Relaxed structures from a DFT study of interstitial O at the Si core of the basal 30° Shockley partial in SiC (P63mc)

They can include metastable forms and reference structures, such as a clean host or a free molecule. Learned potentials proposed many of the starting structures, and made any amorphous part.

The defect in the dipole's cell (C448OSi448, charge +2), relaxed in r2SCAN:
897
Lattice="19.1785 -20.1684 -0.681 18.2296 20.1684 0.7312 0 0 12.3107" pbc="T T T"
Si 17.138 0.312 0.048
C 15.392 -0.33 0.098
C 20.681 -0.317 0.057
Si 11.867 0.266 0.052
C 17.278 -17.956 0.177
Si 20.842 -17.332 0.186
C 20.891 -15.442 0.241
Si 19.12 -14.807 0.249
Si 19.096 -4.733 0.24
C 19.042 -2.838 0.175
C 24.433 -2.799 0.21
Si 15.486 -2.219 0.202
Si 20.799 -2.207 0.16
Si 26.215 -2.158 0.242
C 15.559 -15.432 0.271
C 19.143 -12.913 0.284
C 24.503 -12.927 0.312
Si 15.591 -12.283 0.317
Si 20.928 -12.291 0.288
C 15.593 -10.402 0.321
C 20.932 -10.399 0.303
Si 17.37 -9.771 0.301
Si 22.713 -9.769 0.327
C 17.36 -7.879 0.288
C 22.703 -7.866 0.326
Si 15.58 -7.26 0.301
Si 20.914 -7.251 0.292
C 15.559 -5.376 0.277
C 20.89 -5.358 0.257
Si 13.778 -4.755 0.315
Si 24.468 -4.709 0.292
C 13.739 -2.863 0.281
Si 10.248 -2.317 0.338
C 13.81 -12.902 0.355
C 10.256 -10.392 0.424
C 26.288 -10.404 0.386
Si 12.037 -9.771 0.372
C 12.032 -7.892 0.356
Si 10.252 -7.283 0.416
Si 26.281 -7.225 0.397
C 10.248 -5.413 0.422
C 26.275 -5.309 0.37
Si 28.071 -9.773 0.451
C 28.065 -7.856 0.475
Si 8.478 -4.784 0.495
Si 29.892 -4.708 0.536
C 8.485 -2.906 0.535
C 31.669 -5.348 0.589
C 29.928 -2.798 0.587
Si 5 -2.221 0.647
Si 8.667 0.248 0.592
C 3.22 -2.845 0.66
Si 31.752 -2.194 0.673
C 5.076 -0.328 0.745
C 31.858 -0.295 0.813
Si 3.33 0.312 0.771
Si 35.434 0.322 0.824
Si 30.128 0.366 0.845
C 3.429 2.202 0.867
Si 7.052 2.787 0.936
Si 33.756 2.852 0.942
C 8.848 2.115 0.99
C 30.215 2.241 0.995
C 7.091 4.685 0.994
Si 5.306 5.337 0.961
Si 7.113 7.857 1.04
Si 28.496 2.919 1.099
C 28.48 4.78 1.148
Si 10.698 5.296 1.123
Si 32.03 5.383 1.053
C 10.69 7.212 1.124
Si 26.71 5.415 1.24
C 26.711 7.288 1.232
Si 12.472 7.852 1.207
Si 28.488 7.909 1.168
C 12.464 9.755 1.215
Si 24.925 10.401 1.227
C 24.928 12.28 1.222
Si 12.472 12.92 1.244
C 24.998 2.265 1.33
C 12.498 4.685 1.262
C 23.183 4.754 1.332
Si 16.075 5.351 1.334
C 16.053 7.247 1.287
C 21.385 7.265 1.315
Si 17.827 7.878 1.308
Si 23.153 7.899 1.288
C 17.818 9.766 1.293
C 23.15 9.775 1.267
Si 14.248 10.389 1.261
Si 19.596 10.4 1.294
C 14.251 12.293 1.279
C 19.603 12.292 1.298
Si 17.828 12.915 1.306
Si 23.158 12.91 1.269
C 17.852 14.805 1.334
C 23.174 14.791 1.299
Si 16.083 15.436 1.331
Si 21.411 15.431 1.333
C 14.34 2.19 1.431
C 19.703 2.216 1.448
Si 12.523 2.787 1.359
Si 17.911 2.839 1.441
Si 23.21 2.875 1.391
C 17.865 4.727 1.367
Si 21.399 5.377 1.352
C 16.133 17.333 1.389
Si 17.928 17.963 1.408
Si 25.096 0.39 1.493
C 18.009 19.858 1.486
C 18.049 -0.323 1.597
C 23.373 -0.294 1.576
Si 14.448 0.299 1.61
Si 19.786 0.321 1.569
C 19.937 -17.959 1.71
Si 18.179 -17.325 1.724
C 16.388 -2.847 1.742
C 21.729 -2.822 1.715
Si 18.14 -2.212 1.702
Si 23.497 -2.189 1.718
C 12.661 -0.351 1.7
C 18.221 -15.437 1.781
Si 16.457 -14.799 1.809
Si 21.797 -14.815 1.791
C 16.475 -12.91 1.845
C 21.82 -12.916 1.825
Si 18.257 -12.288 1.828
Si 23.608 -12.297 1.849
C 18.26 -10.401 1.838
Si 20.039 -9.77 1.839
C 14.693 -7.88 1.848
C 20.028 -7.874 1.831
Si 18.244 -7.254 1.821
C 18.221 -5.366 1.79
C 23.578 -5.337 1.832
Si 16.435 -4.74 1.799
Si 21.775 -4.723 1.788
C 27.187 -2.738 1.843
Si 12.825 -2.233 1.812
Si 12.926 -12.272 1.903
C 12.926 -10.398 1.901
C 23.61 -10.398 1.871
Si 14.703 -9.769 1.863
Si 25.393 -9.767 1.916
C 25.385 -7.851 1.926
Si 12.912 -7.264 1.883
Si 23.594 -7.239 1.868
C 12.892 -5.379 1.869
Si 11.112 -4.756 1.944
Si 27.182 -4.678 1.915
Si 9.363 -9.77 1.971
C 9.361 -7.898 1.96
Si 7.588 -7.274 2.021
Si 28.965 -7.232 2.032
C 7.597 -5.401 2.044
C 28.97 -5.318 2.046
C 11.065 -2.832 1.952
Si 5.838 -4.749 2.103
Si 32.582 -4.725 2.149
Si 7.665 -2.259 2.116
Si 29.019 -2.183 2.115
C 5.876 -2.857 2.161
C 32.629 -2.824 2.209
Si 2.351 -2.209 2.209
C 7.828 -0.368 2.195
Si 34.436 -2.202 2.251
C 2.424 -0.314 2.286
C 29.158 -0.273 2.344
C 34.518 -0.305 2.345
Si 0.677 0.319 2.305
Si 6.028 0.287 2.274
Si 32.767 0.335 2.366
C 6.127 2.174 2.442
Si 4.348 2.819 2.424
C 32.851 2.222 2.472
Si 31.11 2.874 2.534
C 4.397 4.713 2.483
Si 9.781 2.727 2.621
C 9.792 4.646 2.626
C 31.13 4.753 2.594
Si 8.002 5.308 2.558
C 8.009 7.221 2.584
Si 27.607 0.536 2.727
C 27.594 2.329 2.683
Si 29.373 5.412 2.672
C 29.376 7.286 2.691
Si 9.793 7.847 2.653
C 9.787 9.756 2.68
Si 11.569 10.39 2.745
Si 25.823 2.932 2.844
C 25.827 4.789 2.805
Si 13.394 5.33 2.803
C 13.376 7.232 2.762
C 24.044 7.281 2.826
Si 15.154 7.867 2.813
Si 25.817 7.906 2.777
C 15.143 9.761 2.807
C 20.486 9.77 2.831
C 25.816 9.775 2.757
Si 16.925 10.395 2.829
Si 22.261 10.404 2.81
C 11.568 12.301 2.769
C 16.931 12.292 2.84
C 22.267 12.29 2.81
Si 15.152 12.914 2.827
Si 20.495 12.915 2.838
C 11.607 2.136 2.901
C 15.191 4.715 2.874
C 20.528 4.736 2.904
Si 18.742 5.363 2.899
Si 24.048 5.403 2.855
C 18.722 7.256 2.855
Si 20.492 7.887 2.851
C 15.176 14.809 2.855
C 20.517 14.801 2.867
Si 18.751 15.435 2.882
C 18.797 17.329 2.937
C 17.037 2.206 2.99
C 22.357 2.23 2.952
Si 15.236 2.825 2.96
Si 20.569 2.851 2.971
C 15.4 -0.334 3.144
C 20.703 -0.312 3.119
C 26.045 -0.267 3.097
Si 17.142 0.311 3.107
Si 22.443 0.338 3.087
C 17.277 -17.955 3.25
Si 20.808 -2.203 3.233
Si 20.843 -17.332 3.261
C 15.559 -15.429 3.344
C 20.891 -15.442 3.319
Si 19.121 -14.807 3.327
C 20.892 -5.355 3.332
Si 19.098 -4.731 3.317
C 13.739 -2.867 3.338
C 19.047 -2.834 3.252
C 24.441 -2.795 3.29
Si 15.486 -2.222 3.267
Si 26.225 -2.166 3.328
Si 11.79 0.256 3.301
C 13.81 -12.898 3.429
C 19.143 -12.913 3.362
C 24.501 -12.924 3.39
Si 15.591 -12.282 3.391
Si 20.929 -12.291 3.365
C 15.593 -10.401 3.396
C 20.932 -10.399 3.38
Si 12.037 -9.77 3.447
Si 17.37 -9.771 3.378
Si 22.713 -9.768 3.403
C 12.032 -7.891 3.432
C 17.36 -7.879 3.364
C 22.704 -7.864 3.402
Si 15.581 -7.26 3.378
Si 20.915 -7.249 3.368
C 15.56 -5.376 3.351
C 26.277 -5.304 3.448
Si 13.779 -4.757 3.387
Si 24.47 -4.704 3.371
C 10.257 -10.388 3.499
C 26.288 -10.404 3.464
Si 28.071 -9.773 3.529
Si 10.252 -7.284 3.484
Si 26.282 -7.222 3.475
C 10.247 -5.416 3.492
C 28.066 -7.855 3.554
Si 8.475 -4.789 3.584
Si 29.89 -4.702 3.615
C 8.473 -2.917 3.646
Si 10.227 -2.316 3.599
C 31.667 -5.345 3.666
C 3.221 -2.845 3.732
C 29.922 -2.788 3.666
Si 5.001 -2.221 3.716
Si 31.746 -2.193 3.749
C 5.085 -0.327 3.788
Si 3.334 0.312 3.828
Si 8.594 0.263 3.841
C 31.839 -0.291 3.885
Si 35.435 0.324 3.891
C 3.431 2.202 3.942
Si 30.109 0.379 3.964
Si 7.038 2.802 4.021
Si 33.755 2.855 4.012
Si 5.302 5.341 4.039
C 8.813 2.139 4.086
C 30.205 2.254 4.073
C 7.084 4.695 4.074
Si 32.031 5.387 4.125
Si 7.112 7.857 4.118
C 10.218 -0.507 4.163
Si 28.486 2.947 4.217
C 28.483 4.803 4.226
Si 10.7 5.296 4.197
C 10.691 7.212 4.201
Si 28.488 7.914 4.24
C 12.504 4.689 4.333
Si 26.709 5.426 4.321
C 26.711 7.296 4.31
Si 12.473 7.852 4.284
C 12.464 9.755 4.293
C 23.15 9.776 4.344
Si 14.248 10.39 4.339
Si 24.926 10.402 4.304
C 24.929 12.281 4.298
Si 12.471 12.921 4.321
Si 23.158 12.91 4.344
C 24.99 2.259 4.412
Si 12.536 2.797 4.431
C 17.865 4.725 4.446
C 23.182 4.754 4.412
Si 16.074 5.349 4.412
Si 21.399 5.377 4.43
C 16.052 7.246 4.365
C 21.384 7.265 4.393
Si 17.827 7.877 4.386
Si 23.152 7.901 4.366
C 17.818 9.766 4.371
Si 19.596 10.4 4.371
C 14.251 12.294 4.356
C 19.603 12.292 4.376
Si 17.828 12.915 4.384
C 17.852 14.805 4.412
C 23.174 14.792 4.372
Si 16.083 15.437 4.407
Si 21.411 15.431 4.409
C 14.357 2.192 4.503
C 19.706 2.215 4.526
Si 17.911 2.837 4.519
Si 23.211 2.873 4.47
C 16.133 17.334 4.462
Si 17.928 17.963 4.483
C 23.353 -0.296 4.637
Si 19.797 0.321 4.641
Si 25.072 0.375 4.581
C 18.008 19.859 4.559
C 18.044 -0.32 4.674
Si 14.533 0.299 4.673
C 19.938 -17.96 4.786
Si 18.178 -17.327 4.8
C 16.38 -2.842 4.819
C 21.728 -2.824 4.79
Si 18.137 -2.21 4.777
Si 23.493 -2.187 4.792
C 12.846 -0.366 4.757
C 18.22 -15.438 4.858
Si 16.455 -14.799 4.886
Si 21.793 -14.812 4.869
C 16.473 -12.909 4.923
C 21.819 -12.914 4.903
Si 18.256 -12.288 4.906
Si 23.608 -12.297 4.927
C 18.259 -10.401 4.915
C 23.61 -10.398 4.948
Si 14.71 -9.772 4.941
Si 20.038 -9.77 4.916
C 14.705 -7.892 4.925
C 20.027 -7.873 4.907
Si 18.243 -7.253 4.898
Si 23.594 -7.239 4.944
C 12.926 -5.418 4.947
C 18.219 -5.364 4.866
C 23.578 -5.338 4.908
Si 16.432 -4.737 4.876
Si 21.776 -4.723 4.865
C 27.191 -2.734 4.926
Si 12.87 -2.26 4.886
Si 12.931 -12.263 4.979
C 12.93 -10.391 4.979
Si 9.366 -9.766 5.049
Si 25.393 -9.765 4.994
C 9.365 -7.89 5.039
C 25.386 -7.849 5.004
Si 12.929 -7.283 4.961
Si 11.152 -4.836 5.019
Si 27.185 -4.671 4.995
C 11.165 -3.008 5.022
Si 7.587 -7.276 5.1
Si 28.965 -7.23 5.109
C 7.589 -5.405 5.125
C 28.972 -5.316 5.124
Si 5.828 -4.755 5.182
Si 32.584 -4.725 5.225
C 5.843 -2.87 5.24
Si 7.602 -2.251 5.198
Si 29.022 -2.157 5.206
C 32.633 -2.824 5.28
Si 2.358 -2.209 5.287
Si 34.439 -2.201 5.324
C 7.615 -0.358 5.295
C 2.441 -0.314 5.362
C 34.535 -0.305 5.408
Si 0.683 0.318 5.38
Si 5.93 0.303 5.365
Si 32.796 0.34 5.427
C 29.159 -0.253 5.462
C 6.103 2.188 5.522
C 32.858 2.227 5.541
Si 4.337 2.831 5.505
Si 31.12 2.887 5.604
C 4.39 4.72 5.561
Si 8.004 5.309 5.635
Si 9.8 2.74 5.688
C 9.798 4.653 5.703
C 31.134 4.765 5.666
Si 29.386 5.446 5.739
C 8.009 7.222 5.662
Si 9.794 7.847 5.731
C 27.594 2.376 5.761
C 13.374 7.23 5.841
C 29.382 7.309 5.763
C 9.787 9.756 5.757
C 25.817 9.781 5.835
Si 11.569 10.391 5.822
C 11.568 12.303 5.847
C 10.244 -0.515 5.902
Si 25.836 2.942 5.91
C 25.824 4.801 5.883
Si 13.392 5.326 5.884
Si 24.048 5.407 5.932
C 18.722 7.255 5.932
C 24.043 7.285 5.904
Si 15.153 7.866 5.891
Si 20.492 7.887 5.929
Si 25.816 7.912 5.855
C 15.143 9.76 5.884
C 20.486 9.771 5.909
Si 16.925 10.394 5.907
Si 22.262 10.405 5.888
C 16.93 12.292 5.918
C 22.268 12.292 5.888
Si 15.153 12.914 5.904
Si 20.496 12.916 5.915
C 15.177 14.809 5.931
C 20.518 14.802 5.944
C 11.638 2.155 5.96
C 22.362 2.227 6.034
Si 15.233 2.824 6.04
Si 20.572 2.849 6.05
C 15.19 4.714 5.954
C 20.53 4.735 5.983
Si 18.743 5.362 5.976
Si 18.752 15.436 5.959
C 18.799 17.331 6.013
C 25.957 -0.279 6.113
Si 27.597 0.557 6.128
C 17.035 2.206 6.07
C 20.712 -0.314 6.2
Si 11.867 0.266 6.207
Si 17.141 0.312 6.202
Si 22.455 0.335 6.163
C 17.277 -17.956 6.327
Si 20.84 -17.332 6.341
C 19.047 -2.835 6.327
Si 20.807 -2.205 6.308
C 15.394 -0.33 6.253
C 15.557 -15.431 6.422
C 20.89 -15.442 6.397
Si 19.119 -14.808 6.405
C 19.142 -12.913 6.439
Si 20.927 -12.291 6.443
C 17.361 -7.879 6.443
Si 20.914 -7.25 6.445
C 15.56 -5.375 6.432
C 20.891 -5.356 6.408
Si 19.098 -4.732 6.393
Si 24.467 -4.707 6.448
C 13.739 -2.862 6.436
C 24.428 -2.803 6.368
Si 15.487 -2.218 6.356
Si 26.202 -2.147 6.389
C 13.808 -12.897 6.508
C 24.503 -12.927 6.468
Si 15.59 -12.282 6.471
C 15.593 -10.401 6.477
C 20.931 -10.4 6.458
C 26.288 -10.404 6.541
Si 12.039 -9.768 6.527
Si 17.37 -9.771 6.456
Si 22.712 -9.769 6.48
C 12.033 -7.89 6.511
C 22.702 -7.867 6.477
Si 15.581 -7.259 6.456
C 26.278 -5.298 6.527
Si 13.779 -4.754 6.47
Si 10.248 -2.317 6.494
C 10.258 -10.387 6.578
Si 28.071 -9.771 6.606
C 28.066 -7.853 6.631
Si 10.252 -7.283 6.572
Si 26.283 -7.219 6.554
C 10.248 -5.413 6.577
C 31.671 -5.345 6.743
Si 8.478 -4.784 6.651
Si 29.895 -4.699 6.69
C 8.485 -2.907 6.69
C 29.936 -2.791 6.74
Si 8.667 0.248 6.747
C 3.22 -2.845 6.815
Si 4.999 -2.222 6.802
Si 31.765 -2.191 6.822
C 5.075 -0.328 6.9
C 31.925 -0.294 6.943
Si 3.328 0.312 6.926
Si 35.434 0.323 6.969
Si 30.221 0.367 6.988
C 3.428 2.202 7.022
C 8.848 2.115 7.145
C 30.223 2.265 7.137
Si 7.052 2.787 7.091
Si 33.756 2.853 7.091
C 7.091 4.685 7.15
Si 5.306 5.337 7.116
Si 28.516 3.037 7.241
Si 32.029 5.388 7.205
Si 7.113 7.857 7.196
C 28.504 4.866 7.291
Si 10.698 5.296 7.278
C 10.691 7.213 7.28
Si 28.49 7.915 7.32
C 12.498 4.685 7.417
Si 26.713 5.435 7.396
C 16.053 7.247 7.442
C 26.71 7.303 7.388
Si 12.472 7.853 7.362
Si 23.152 7.9 7.445
C 12.464 9.756 7.371
C 17.818 9.766 7.449
C 23.15 9.776 7.423
Si 14.248 10.39 7.416
Si 19.596 10.4 7.449
Si 24.926 10.403 7.383
C 14.252 12.294 7.434
C 24.928 12.281 7.378
Si 12.472 12.922 7.399
Si 23.158 12.91 7.424
C 25.007 2.261 7.489
Si 12.523 2.786 7.514
C 17.866 4.726 7.523
C 23.185 4.752 7.49
Si 16.075 5.351 7.489
Si 21.401 5.376 7.509
C 21.385 7.264 7.471
Si 17.827 7.878 7.464
C 19.603 12.293 7.454
Si 17.827 12.915 7.461
C 17.852 14.806 7.489
C 23.173 14.791 7.454
Si 16.083 15.438 7.485
Si 21.41 15.431 7.489
C 16.132 17.336 7.539
C 14.341 2.19 7.586
C 19.705 2.214 7.602
Si 17.912 2.838 7.596
Si 23.217 2.871 7.55
Si 17.927 17.964 7.56
C 18.008 19.859 7.635
C 18.056 -0.323 7.747
C 23.372 -0.302 7.75
Si 19.797 0.32 7.715
Si 25.095 0.384 7.652
Si 14.449 0.299 7.765
C 19.935 -17.959 7.864
Si 18.175 -17.327 7.879
C 18.218 -15.439 7.937
Si 21.796 -14.816 7.946
C 18.222 -5.366 7.943
Si 21.772 -4.727 7.942
C 16.39 -2.847 7.896
C 21.721 -2.826 7.868
Si 18.142 -2.212 7.854
Si 23.486 -2.199 7.871
C 12.662 -0.351 7.855
Si 16.454 -14.801 7.965
C 16.472 -12.911 8.001
C 21.82 -12.917 7.98
Si 18.255 -12.289 7.984
Si 23.608 -12.297 8.004
C 18.26 -10.402 7.993
C 23.609 -10.398 8.025
Si 14.705 -9.767 8.019
Si 20.038 -9.771 7.994
C 14.694 -7.879 8.003
C 20.028 -7.874 7.984
Si 12.913 -7.263 8.039
Si 18.245 -7.254 7.976
Si 23.591 -7.244 8.02
C 12.893 -5.379 8.025
C 23.573 -5.348 7.982
Si 16.436 -4.739 7.954
C 27.195 -2.694 8.008
Si 12.825 -2.233 7.967
Si 12.931 -12.265 8.06
C 12.929 -10.393 8.057
Si 9.365 -9.771 8.128
Si 25.393 -9.766 8.071
C 9.362 -7.899 8.116
C 25.385 -7.851 8.08
Si 11.112 -4.757 8.1
Si 27.189 -4.661 8.071
C 11.065 -2.832 8.108
Si 7.589 -7.274 8.177
Si 28.965 -7.228 8.186
C 7.597 -5.401 8.2
C 28.972 -5.312 8.201
Si 5.838 -4.749 8.259
Si 32.584 -4.724 8.304
C 5.875 -2.857 8.316
Si 7.665 -2.259 8.271
Si 29.064 -2.144 8.28
C 32.635 -2.822 8.363
Si 2.35 -2.209 8.365
Si 34.442 -2.201 8.406
C 7.827 -0.367 8.35
C 2.421 -0.314 8.441
Si 6.027 0.287 8.43
C 29.419 -0.271 8.529
C 34.541 -0.306 8.498
Si 0.672 0.319 8.46
Si 32.801 0.335 8.524
Si 27.905 0.69 8.451
C 6.127 2.174 8.597
C 32.861 2.223 8.624
Si 4.347 2.819 8.58
C 4.396 4.713 8.638
Si 31.122 2.88 8.687
C 31.134 4.76 8.749
Si 8.002 5.308 8.713
C 8.009 7.222 8.74
C 27.672 2.454 8.806
Si 9.781 2.727 8.776
C 9.792 4.646 8.781
Si 29.387 5.442 8.832
Si 9.793 7.848 8.808
C 9.787 9.757 8.835
C 13.376 7.232 8.917
C 29.381 7.306 8.852
Si 25.817 7.911 8.934
C 25.816 9.778 8.914
Si 11.569 10.391 8.9
C 11.568 12.304 8.924
Si 25.868 2.926 8.982
C 15.191 4.714 9.029
C 25.834 4.79 8.961
Si 13.394 5.33 8.958
Si 24.054 5.402 9.01
C 18.722 7.255 9.01
C 24.046 7.281 8.981
Si 15.154 7.867 8.968
Si 20.492 7.887 9.006
C 15.143 9.761 8.962
C 20.486 9.77 8.987
Si 16.925 10.395 8.985
Si 22.261 10.404 8.966
C 16.931 12.292 8.995
C 22.267 12.29 8.966
Si 15.153 12.915 8.982
Si 20.495 12.915 8.993
C 15.177 14.81 9.01
C 20.516 14.801 9.022
Si 18.75 15.436 9.037
C 11.607 2.136 9.056
C 17.037 2.206 9.144
C 22.354 2.226 9.109
Si 15.236 2.825 9.114
Si 20.567 2.85 9.126
C 20.528 4.735 9.06
Si 18.742 5.363 9.054
C 18.794 17.33 9.091
Si 22.423 0.335 9.243
C 15.402 -0.334 9.297
C 20.691 -0.317 9.276
Si 17.144 0.311 9.259
C 17.277 -17.957 9.409
Si 20.842 -17.333 9.417
C 19.042 -2.837 9.408
C 24.399 -2.83 9.445
Si 15.487 -2.222 9.422
Si 20.801 -2.208 9.388
C 25.853 -0.357 9.37
C 15.558 -15.433 9.503
C 20.89 -15.443 9.474
Si 19.119 -14.808 9.482
C 19.142 -12.914 9.517
C 24.501 -12.924 9.545
Si 15.59 -12.284 9.548
Si 20.928 -12.292 9.52
C 20.931 -10.4 9.536
Si 17.37 -9.771 9.533
C 17.361 -7.879 9.519
Si 15.581 -7.26 9.533
Si 20.914 -7.251 9.523
C 15.561 -5.376 9.506
C 20.89 -5.359 9.486
Si 13.78 -4.757 9.542
Si 19.096 -4.733 9.473
Si 24.453 -4.725 9.524
C 13.74 -2.867 9.493
Si 26.174 -2.228 9.494
Si 11.791 0.255 9.456
C 13.809 -12.9 9.588
C 15.593 -10.402 9.551
C 26.288 -10.404 9.619
Si 12.038 -9.77 9.604
Si 22.713 -9.769 9.559
C 12.033 -7.891 9.588
C 22.702 -7.867 9.557
Si 10.252 -7.284 9.64
Si 26.282 -7.221 9.628
C 10.247 -5.416 9.648
C 26.274 -5.299 9.6
C 10.258 -10.389 9.659
Si 28.071 -9.772 9.683
C 28.065 -7.854 9.708
Si 8.475 -4.789 9.739
C 31.67 -5.346 9.822
Si 29.894 -4.704 9.77
C 8.473 -2.917 9.801
C 29.939 -2.797 9.825
Si 10.228 -2.316 9.754
C 3.22 -2.845 9.887
Si 5.001 -2.221 9.871
Si 31.767 -2.192 9.911
C 5.084 -0.327 9.944
O 27.195 0.124 9.907
Si 3.332 0.312 9.983
Si 8.594 0.263 9.996
C 31.922 -0.297 10.062
Si 35.436 0.322 10.057
Si 30.208 0.359 10.108
C 3.43 2.201 10.097
C 8.813 2.139 10.241
C 30.237 2.249 10.232
Si 7.038 2.802 10.176
Si 33.756 2.85 10.174
C 7.084 4.695 10.229
Si 5.302 5.342 10.194
C 10.218 -0.507 10.317
Si 28.527 2.979 10.347
Si 32.03 5.384 10.286
Si 7.112 7.857 10.273
C 28.5 4.826 10.39
Si 10.7 5.296 10.353
C 10.691 7.213 10.356
Si 12.473 7.852 10.439
Si 28.49 7.912 10.403
C 12.464 9.755 10.448
C 12.504 4.689 10.488
Si 26.717 5.425 10.475
C 16.052 7.246 10.52
C 21.385 7.265 10.548
C 26.712 7.295 10.466
Si 17.826 7.877 10.541
Si 23.153 7.899 10.522
C 17.817 9.766 10.526
C 23.15 9.775 10.5
Si 14.248 10.39 10.494
Si 19.596 10.4 10.527
Si 24.926 10.402 10.461
C 14.252 12.293 10.511
C 19.603 12.292 10.532
C 24.929 12.281 10.455
Si 12.472 12.921 10.477
Si 17.828 12.915 10.539
Si 23.158 12.91 10.5
C 23.174 14.792 10.527
C 24.992 2.244 10.561
Si 12.536 2.797 10.586
Si 23.209 2.875 10.621
C 17.864 4.725 10.601
C 23.183 4.753 10.565
Si 16.073 5.349 10.567
Si 21.399 5.377 10.585
C 17.852 14.805 10.567
Si 16.083 15.437 10.564
Si 21.41 15.431 10.564
C 16.133 17.334 10.621
Si 17.927 17.963 10.641
C 14.357 2.192 10.658
C 19.702 2.214 10.681
Si 17.909 2.836 10.674
C 18.009 19.858 10.72
C 18.037 -0.322 10.829
C 23.268 -0.318 10.835
Si 14.534 0.298 10.827
Si 19.785 0.32 10.798
Si 24.93 0.371 10.804
C 19.938 -17.96 10.943
Si 18.134 -2.212 10.934
C 12.846 -0.366 10.912
Si 18.178 -17.328 10.958
C 18.22 -15.439 11.015
Si 16.455 -14.801 11.043
Si 21.793 -14.812 11.024
C 18.218 -5.366 11.022
Si 16.431 -4.738 11.032
Si 21.768 -4.731 11.022
C 16.378 -2.843 10.975
C 21.711 -2.834 10.951
Si 12.871 -2.26 11.041
Si 23.471 -2.209 10.956
C 16.473 -12.91 11.079
C 21.818 -12.914 11.058
Si 12.929 -12.269 11.139
Si 18.256 -12.288 11.061
Si 23.608 -12.297 11.083
C 12.928 -10.396 11.135
C 18.259 -10.401 11.071
C 23.609 -10.398 11.104
Si 14.708 -9.774 11.097
Si 20.038 -9.771 11.072
Si 25.393 -9.767 11.148
C 14.704 -7.893 11.081
C 20.027 -7.874 11.063
Si 12.929 -7.284 11.116
Si 18.243 -7.255 11.054
Si 23.592 -7.244 11.102
C 12.926 -5.418 11.102
C 23.572 -5.346 11.067
C 27.187 -2.743 11.082
Si 9.365 -9.767 11.206
C 9.364 -7.891 11.195
C 25.386 -7.851 11.157
Si 11.152 -4.836 11.174
Si 27.184 -4.68 11.153
C 11.166 -3.008 11.177
Si 7.587 -7.276 11.256
Si 28.965 -7.232 11.264
C 7.589 -5.405 11.28
C 28.972 -5.32 11.278
Si 5.828 -4.755 11.337
Si 29.036 -2.17 11.349
Si 32.584 -4.726 11.384
C 5.843 -2.87 11.395
C 32.636 -2.827 11.446
Si 7.602 -2.251 11.353
Si 2.358 -2.209 11.443
C 7.615 -0.358 11.45
Si 34.441 -2.203 11.487
C 2.441 -0.314 11.519
Si 0.682 0.318 11.539
Si 5.93 0.303 11.521
C 29.221 -0.27 11.6
C 34.539 -0.308 11.586
Si 32.798 0.332 11.613
Si 27.569 0.495 11.622
C 6.103 2.188 11.677
C 32.863 2.221 11.71
Si 4.337 2.831 11.66
C 4.39 4.72 11.716
Si 9.8 2.74 11.843
Si 31.125 2.875 11.771
C 31.135 4.755 11.832
Si 8.004 5.309 11.79
C 8.009 7.222 11.818
C 27.609 2.313 11.88
C 9.798 4.653 11.858
Si 29.382 5.424 11.915
C 29.379 7.294 11.933
Si 9.793 7.847 11.886
C 9.787 9.756 11.912
C 25.831 4.784 12.032
Si 13.392 5.326 12.039
C 13.374 7.23 11.996
Si 15.153 7.866 12.046
Si 25.818 7.907 12.011
C 15.143 9.76 12.04
C 25.817 9.777 11.992
Si 11.57 10.39 11.977
Si 22.261 10.404 12.044
C 11.568 12.302 12.001
C 22.268 12.291 12.043
C 10.244 -0.515 12.056
C 11.638 2.155 12.116
Si 25.844 2.923 12.06
C 15.19 4.714 12.11
C 20.528 4.736 12.137
Si 18.742 5.363 12.131
Si 24.052 5.4 12.086
C 18.722 7.256 12.088
C 24.046 7.279 12.058
Si 20.492 7.887 12.084
C 20.486 9.771 12.064
Si 16.925 10.394 12.062
C 16.931 12.291 12.073
Si 15.153 12.914 12.06
Si 20.496 12.916 12.071
C 15.178 14.808 12.088
C 20.518 14.802 12.1
Si 18.752 15.436 12.115
C 17.034 2.206 12.226
C 22.354 2.227 12.187
Si 15.232 2.824 12.195
Si 20.567 2.851 12.204
C 18.799 17.331 12.17
C 26.036 -0.257 12.315
Si 22.407 0.336 12.344
